Within ωB97X-D3(BJ), the entrance-channel complex of the gas-phase Nb(CH3)F4 + Al(CH3)3 → Nb(CH3)2F3 + Al(CH3)2F exchange reaction (singlet) is found to have a relative entropy at 298 K and 1 bar (vs. separated reactants) of -162.9 J/(mol K) and a sum of Hirshfeld charges on the atoms of the first reactant of 0.24 e.
Within ωB97X-D3(BJ), the product complex of the gas-phase protolysis MnCp2 + CH3OH → Mn(CH3O)Cp + CpH (sextet) (remark: a ground state's spin is unsure) is found to have a relative entropy at 298 K and 1 bar (vs. separated reactants) of -132.6 J/(mol K).
the reactant complex of the gas-phase protolysis Ti(NH2)Cl3 + NH3 → Ti(NH2)2Cl2 + HCl (singlet) was studied in ωB97X-D3(BJ), where its relative entropy at 298 K and 1 bar (vs. separated reactants) equals -158.8 J/(mol K) and its sum of Hirshfeld charges on the atoms of the first reactant equals -0.23 e.
the reactant complex of the gas-phase reaction MoCp2 + Si(OH)(CH3)(OSiH3)2 → MoH(OSi(CH3)(OSiH3)2)Cp2 (triplet; second reactant: a molecular model of a silanol beside a methyl; surface modeled: a low-k organosilicate) was studied in ωB97X-D3(BJ), where its relative entropy at 298 K and 1 bar (vs. separated reactants) equals -184.4 J/(mol K), its sum of Hirshfeld charges on the atoms of the first reactant equals 0.08 e and its sum of atomic spin populations over the first reactant equals 1.96.